DFT results

r2SCAN gives amorphous Hf42Al40Zr18 oxide (remark: a learned potential made the glass) an ε(0) of 15.921.
r2SCAN+rVV10 gives amorphous Si85Mg15 oxynitride with 9% N (remark: a learned potential made the glass) a density ρ of 2.471 g/cm^3, an elastic modulus of 85.346 GPa, a mean cation coordination number of 4.059, an average distance between bonded atoms of 1.698 Å and a formation energy per atom (E_form) of -2.753 eV atom⁻¹.